Simulation summary

r2SCAN with HSE06 band edges predicts that a B monovacancy in B5 Lu3 O12 (Pmna, No. 53) (8i position, fractional coordinates 0.2, 0.47, 0.85) (remark: further charges may be stable) has a unpaired electrons (charge +2) of 1, a unpaired electrons (charge +1) of 0.00, a unpaired electrons (charge -1) of 2, a unpaired electrons (charge -2) of 1 and a unpaired electrons (charge -3) of 0.00.
r2SCAN predicts that the Fe1 Si1 Ti1 (102) surface (Amm2, No. 38) (terminated by FeSi over Ti) has a work function of 4.49 eV.
r2SCAN predicts that the (111) surface of WMo3 (Fm-3m) (ending in half a plane of Mo over Mo and W) has a surface energy of 3.42 J/m2.
r2SCAN gives the N1 Ti1 Zr3 (11$\bar{1}$) surface (C2/m, No. 12) (terminated by Zr over Zr$_{2}$Ti) a surface energy of 1.61 J/m2.